First-principles data

Crystal  Space group  Functional  Remark  Result
Heusler Ru2HfSn  Fm-3m  HSE06  -  calculated direct gap Eg^dir 0.41 eV
Cu4B4TeSe7  P1  HSE06  -  calculated direct gap Eg^dir 2.73 eV; calculated band gap with SOC 2.41 eV; ρ_calc 5.76 g/cm^3; decomposition energy ΔEd (compound minus competing phases) 38 meV/atom
aluminum orthophosphate (AlPO4)  P2_1  HSE06  -  calculated direct gap Eg^dir 7.53 eV
TlAgBi2Se4  R-3m  HSE06  -  calculated direct gap Eg^dir 0.82 eV
MgTiMoO6  P3  r2SCANh  -  calculated direct gap Eg^dir 4.17 eV; calculated band gap with SOC 4.12 eV; ρ_calc 4.45 g/cm^3; decomposition energy ΔEd (compound minus competing phases) 83 meV/atom
NaCaTmS3  Imm2  HSE06  4f levels left out  calculated direct gap Eg^dir 3.38 eV; calculated band gap with SOC 2.98 eV
rhodium orthovanadate (RhVO4)  I4_1md  r2SCAN+U  -  calculated direct gap Eg^dir 0.42 eV; calculated band gap with SOC 0.38 eV
Ca9Hg11O20  P-1  r2SCAN0  -  calculated direct gap Eg^dir 4.89 eV; ρ_calc 5.53 g/cm^3; decomposition energy ΔEd (compound minus competing phases) 78 meV/atom
La2BiTh2O3NTe  Pmm2  HSE06  -  calculated direct gap Eg^dir 0.84 eV; ρ_calc 8.60 g/cm^3; decomposition energy ΔEd (compound minus competing phases) 60 meV/atom
SrBrF3  P-6m2  PBE0  -  calculated direct gap Eg^dir 4.87 eV; calculated band gap with SOC 4.70 eV; ρ_calc 3.71 g/cm^3; decomposition energy ΔEd (compound minus competing phases) 79 meV/atom
Ga5Al3O12  P1  HSE06  -  calculated direct gap Eg^dir 4.91 eV; calculated band gap with SOC 4.87 eV; ρ_calc 5.15 g/cm^3; decomposition energy ΔEd (compound minus competing phases) 3 meV/atom
CaCuPt2O6  C2/m  r2SCAN+U  -  calculated direct gap Eg^dir 1.15 eV
Ba3Sn2O5S2  I2_13  HSE06  -  calculated direct gap Eg^dir 1.94 eV
Mg2InSbTe2  P3m1  HSE06  -  calculated direct gap Eg^dir 1.42 eV
P2Te2S  R-3m  HSE06+D3  -  calculated direct gap Eg^dir 0.96 eV; calculated band gap with SOC 0.50 eV; ρ_calc 5.43 g/cm^3; decomposition energy ΔEd (compound minus competing phases) 195 meV/atom
NH4AlGeO4  Cc  HSE06  -  calculated direct gap Eg^dir 5.79 eV